Task: estimate the GGA-PBEsol result for orthorhombic Cd2HgSSe2 (Cmc21, orthorhombic).
Answer: K0 54 GPa

Q: What does GGA-PBEsol give for BeZn3S2Se2 (R3m)?
A: The K0 is 75 GPa.

Task: estimate the GGA-PBEsol result for trigonal BaMnO6Pt (P312, trigonal).
Answer: K0 100 GPa

Task: estimate the GGA-PBEsol result for rhombohedral BrIK2O6 (R3m, rhombohedral).
Answer: K0 22 GPa

Q: What does PET-OMat-S (machine-learned potential) give for monoclinic O4TaV (P21/c, monoclinic)?
A: The K0 is 204 GPa.

Q: What does B3LYP give for cubic CaCu3O12Si4 (Im-3, cubic)?
A: The K0 is 261 GPa.

Q: What does MACE-MPA-0 (machine-learned potential) give for monoclinic BeCd4MgTe8Zn2 (Cm, monoclinic)?
A: The K0 is 39 GPa.

Task: estimate the PET-OMat-S (machine-learned potential) result for tetragonal CoGe2Ti2 (P4/mbm, tetragonal).
Answer: K0 146 GPa

Q: What does GGA-PBEsol give for rhombohedral C4Nb2TaW (R3m, rhombohedral)?
A: The K0 is 343 GPa.

Q: What does GGA-PBEsol give for Y3MoO6 (R-3)?
A: The K0 is 160 GPa.

Q: What does GGA-PBEsol give for AgSbS2 (P2/c)?
A: The K0 is 51 GPa.

Task: estimate the rev-vdW-DF2 result for H2HgNCl (Pmma).
Answer: K0 35 GPa

Q: What does Stillinger-Weber (force field) give for monoclinic Cd4HgS6Zn (Cm, monoclinic)?
A: The K0 is 64 GPa.

Q: What does GGA-PBEsol give for MgYGe (I4/mmm)?
A: The K0 is 71 GPa.

Task: estimate the PET-OMat-S (machine-learned potential) result for RuFeIrSi (F-43m).
Answer: K0 246 GPa

Q: What does r2SCAN meta-GGA give for orthorhombic Cd3HgS3Se (Amm2, orthorhombic)?
A: The K0 is 58 GPa.

Task: estimate the PET-MAD-S 1.6 (machine-learned potential) result for tetragonal Cd2PoS (I-42d, tetragonal).
Answer: K0 46 GPa

Q: What does MACE-MPA-0 (machine-learned potential) give for Cr4Ru8Be3Sn (Pm-3m)?
A: The K0 is 204 GPa.

Task: estimate the GGA-PBEsol result for hexagonal Mg2RuSn (P63/mmc, hexagonal).
Answer: K0 92 GPa

Q: What does PET-OMat-S (machine-learned potential) give for tetragonal Ag4Au4Sn (I4/mmm, tetragonal)?
A: The K0 is 96 GPa.

Task: estimate the PET-OMat-S (machine-learned potential) result for tetragonal FePt2Ti (I4/mmm, tetragonal).
Answer: K0 161 GPa

Q: What does GGA-PBEsol give for rhombohedral Cd2Mg2S3Te (R3m, rhombohedral)?
A: The K0 is 52 GPa.

Task: estimate the rVV10 result for MgBrAt (C2/m).
Answer: K0 20 GPa

Q: What does PET-MAD-S 1.6 (machine-learned potential) give for monoclinic FLa2NSe (C2/m, monoclinic)?
A: The K0 is 62 GPa.